DFT results

PBEsol gives LiRb₂TeF (P4/mmm) a volume per atom of 28.0 A^3/atom.
BEEF-vdW predicts that AgZr<sub>6</sub>Al (P4/mmm) has an enthalpy of formation of -0.14 eV/atom.
r2SCAN+D3(BJ) gives LaBr2I (R-3m) an enthalpy of formation of -2.16 eV/atom.
PBEsol predicts that Ta<sub>5</sub>W<sub>3</sub> (Cmmm) has a minimum optical phonon frequency ω<sub>min</sub> at the Γ point (imaginary modes negative) of 122.8 1/cm, a λ<sub>ep</sub> of 0.548 and a 300 K electron mean free path of 6.929 nm.
vdW-DF-cx gives Pt<sub>2</sub>Fe<sub>5</sub>Pd (I4/mmm) a magnetic moment per atom of 1.88 μ_B/atom.
r²SCAN predicts that La2Ni8AlSi (Immm) has a computed VBM–CBM gap of 0.00 eV.
r2SCAN+SOC gives BaSr<sub>3</sub>Li<sub>4</sub>Sb<sub>4</sub> (C2/m) (remark: doubtful: it includes the strain energy of another functional's geometry) an enthalpy of formation of -1.13 eV/atom.
PBEsol gives RbCdSbBr5Cl (P1) a volume per atom of 36.3 A^3/atom.